First-principles data

DFT (PBEsol) run on monoclinic Co₃Ni₃Sn₄TeS₃ (space group Cm), ε_[010] = -1.6%, uniaxial finished: density of states within about 0.4 eV of the Fermi level = 0.650 states/eV per atom, energy relative to the unstrained cell = 1.526 meV/atom, uniaxial stress, positive in tension = -1.991 GPa
DFT-LDA run on Sm-type lithium finished: density of states within about 0.4 eV of the Fermi level = 0.468 states/eV per atom
DFT (PBEsol) run on trigonal ordered W₀.₁₂₅Mo₀.₈₇₅N (space group P3m1) finished: density of states within about 0.4 eV of the Fermi level = 0.399 states/eV per atom
RPBE run on monoclinic C₅Si₇ (space group Cm) finished: density of states within about 0.4 eV of the Fermi level = 0.165 states/eV per atom
WC run on cubic Cu₃S₄ (space group Fd3̄m) finished: density of states within about 0.4 eV of the Fermi level = 0.795 states/eV per atom
DFT-LDA run on TaVS5 (space group Pmm2) finished: density of states within about 0.4 eV of the Fermi level = 0.646 states/eV per atom, spin polarisation near the Fermi level = 7.18 %, largest spin moment on one atom = 0.379 μB
r2SCAN+D3(BJ) run on Ta7NbC8 (space group C2/m) finished: density of states within about 0.4 eV of the Fermi level = 0.307 states/eV per atom
DFT (r2SCAN) run on hexagonal WMo₆C₇ (space group P6̄m2), +0.8% (112̄0) biaxial strain finished: density of states within about 0.4 eV of the Fermi level = 0.200 states/eV per atom, energy relative to the unstrained cell = 3.262 meV/atom, mean in-plane stress, positive in tension = 6.448 GPa
DFT-LDA run on cementite-type tricobalt carbide, ε_[100] = -2.4%, uniaxial finished: density of states within about 0.4 eV of the Fermi level = 1.047 states/eV per atom, spin polarisation near the Fermi level = -53.46 %, largest spin moment on one atom = 1.079 μB
DFT (PBEsol) run on orthorhombic V₂TaNbO₈ (space group Immm) finished: density of states within about 0.4 eV of the Fermi level = 0.526 states/eV per atom, spin polarisation near the Fermi level = 86.08 %, largest spin moment on one atom = 1.516 μB
r2SCAN+D3(BJ) run on NbW3S8 (space group Cm), -3% uniaxial strain along [010], other dimensions held finished: density of states within about 0.4 eV of the Fermi level = 0.295 states/eV per atom, energy relative to the unstrained cell = 13.35 meV/atom, uniaxial stress, positive in tension = -7.923 GPa
DFT (PBEsol) run on Li4Cr3NiO8 (space group R-3m) (remark: not the ground state; doubtful) finished: density of states within about 0.4 eV of the Fermi level = 0.306 states/eV per atom, spin polarisation near the Fermi level = 94.93 %
DFT (r2SCAN) run on cubic ReO3 (space group Pm-3m), started as R-3c (remark: doubtful) finished: density of states within about 0.4 eV of the Fermi level = 0.210 states/eV per atom
DFT (PBEsol) run on monoclinic Hf₃CN₂ (space group P2₁/m) finished: density of states within about 0.4 eV of the Fermi level = 0.252 states/eV per atom
DFT (PBEsol) run on monoclinic In₃Ga₃N₄As₂ (space group Cm) finished: density of states within about 0.4 eV of the Fermi level = 0.089 states/eV per atom
rVV10 run on monoclinic VSnSe₄ (space group P2/m), ε_[010] = -1.5%, uniaxial finished: density of states within about 0.4 eV of the Fermi level = 0.580 states/eV per atom, largest spin moment on one atom = 0.944 μB, uniaxial stress, positive in tension = -0.875 GPa
DFT (PBEsol) run on monoclinic Pt₂Ni₆GeSi₇ (space group Pm) finished: density of states within about 0.4 eV of the Fermi level = 0.306 states/eV per atom
vdW-DF-C09 run on cubic Li₂AgBi (space group Fm3̄m) finished: density of states within about 0.4 eV of the Fermi level = 0.229 states/eV per atom
LDA (VWN) run on orthorhombic SnCoO₂ (space group Pmmm) (remark: doubtful) finished: density of states within about 0.4 eV of the Fermi level = 0.791 states/eV per atom
r2SCAN+D3(BJ) run on monoclinic LiZn₂O₃ (space group C2/c), -2.4% strain along [010], no Poisson relaxation (remark: doubtful) finished: density of states within about 0.4 eV of the Fermi level = 0.551 states/eV per atom
DFT (PBE) run on TiTa2NbO8 (space group Cmmm) finished: density of states within about 0.4 eV of the Fermi level = 0.540 states/eV per atom, spin polarisation near the Fermi level = 16.37 %, largest spin moment on one atom = 0.401 μB
DFT-LDA run on cubic palladium disulfide (space group Pa3̄), lattice parameters set to PdSe₂ values finished: density of states within about 0.4 eV of the Fermi level = 0.600 states/eV per atom
DFT (r2SCAN) run on hexagonal Co₆TiSiGe₅ (space group P6mm), +1.5% strain along [0001], no Poisson relaxation finished: density of states within about 0.4 eV of the Fermi level = 0.787 states/eV per atom, spin polarisation near the Fermi level = -27.41 %, largest spin moment on one atom = 1.096 μB
DFT (PBE) run on trigonal IrCo₂ (space group P3m1), (0001) plane strained biaxially by -3%, remaining dimensions unchanged finished: density of states within about 0.4 eV of the Fermi level = 1.116 states/eV per atom, largest spin moment on one atom = 1.655 μB, energy relative to the unstrained cell = 48.60 meV/atom, mean in-plane stress, positive in tension = -22.62 GPa